DFT results

In0.378Al0.622Sb (F-43m), random alloy by HSE06 hybrid DFT -> gaps to the conduction edge at other points (L) 1.56 eV, gaps to the conduction edge at other points (near k = (0.39, 0.39, 0.39)) 1.65 eV, gaps to the conduction edge at other points (near k = (0.89, 0, 0)) 1.70 eV
LaxY1−xNbO4 (x = 0.5) (No. 15), random mixed crystal by HSE06 hybrid DFT -> gaps to the conduction edge at other points (near k = (0.11, 0.01, 0.38)) 5.32 eV, gaps to the conduction edge at other points (near k = (0.01, 0, 0.31)) 5.41 eV, gaps to the conduction edge at other points (near k = (0.8, 0, −0.34)) 5.52 eV
Cu2Si0.75Ge0.25Se3 (Cc), random alloy by HSE06 hybrid DFT -> gaps to the conduction edge at other points (zone-boundary point k = (0, 1, 0)) 1.34 eV
GaxSc1−xTaO4 (x = 0.65) (No. 13), random mixed crystal by HSE06 hybrid DFT -> gaps to the conduction edge at other points (near k = (0.12, 0, 0.36)) 5.47 eV, gaps to the conduction edge at other points (zone-boundary point k = (0, 0.5, 0)) 5.72 eV, gaps to the conduction edge at other points (near k = (0.29, 0.49, 0.35)) 5.77 eV, gaps to the conduction edge at other points (near k = (0.05, 0.5, 0.34)) 5.78 eV, gaps to the conduction edge at other points (near k = (0.36, 0, −0.39)) 5.85 eV
Ba4Nb0.5Ta1.5O9 (No. 176), random mixed crystal by HSE06 hybrid DFT -> gaps to the conduction edge at other points (Γ) 5.61 eV
Cu2SiSe0.312S2.688 (No. 9), random mixed crystal by HSE06 hybrid DFT -> gaps to the conduction edge at other points (zone-boundary point k = (0, 1, 0)) 2.58 eV, gaps to the conduction edge at other points (near k = (0.6, 0, −0.59)) 2.62 eV, gaps to the conduction edge at other points (zone-boundary point k = (0.5, 0.5, −0.5)) 2.63 eV
MoxW1−xS2 (x = 0.256) (No. 160), random mixed crystal by HSE06 hybrid DFT -> gaps to the conduction edge at other points (near k = (0.18, 0.18, 0)) 1.57 eV